Simulation summary

At the RPBE//rev-vdW-DF2 level, SiH<sub>2</sub>N(C(CH<sub>3</sub>)(NCH<sub>3</sub>))(CH<sub>3</sub>)* → SiHN(C(CH<sub>3</sub>)(NCH<sub>3</sub>))(CH<sub>3</sub>)* + H* on the Cu(111) surface shows an energy barrier for the surface reaction from the adsorbed initial state of 0.57 eV.

At the rev-vdW-DF2 level, the band of the symmetric W-F stretch of F bonded to W (mixed with the bend of OH bonded to two Hf; one mode per cell) at the reacting site after the step O-H* + WF6 → O-WF5* + HF on hydroxylated m-HfO<sub>2</sub>(-111) with 2.3 terminal and 2.3 bridging OH groups per nm² (in-plane cell area of 1.3 nm²) (remark: not checked against measurements; the product may have lower forms) shows an IR band intensity per simulation cell (electric field along the surface normal) of 45 km/mol.

According to B2GP-PLYP-D3(BJ)//ωB97X-D3(BJ), the gas-phase ion-pair formation e⁻ + TiHF2 → TiHF⁺ + F⁻ + e⁻ (remark: not checked against measurements) has a thermochemical onset at 0 K of 10.67 eV.

According to HSE06 on r²SCAN geometries, an O atom (bonded to 1 In, 1 Ga and 2 Zn; 2.73 Å from the defect) at an O vacancy holding two H (charge 0; as two H on metals; the missing O was bonded to 3 In and 1 Zn; nearest metals Zn at 1.9 Å, In at 2.2 Å, In at 2.2 Å, In at 2.3 Å and Ga at 3.1 Å) in a-InGaZnO<sub>4</sub> (cooling rate 3 K/ps) (remark: such values missed their lab check; a learned potential made the glass) has a ¹⁷O quadrupolar coupling constant C_Q of -3.13 MHz.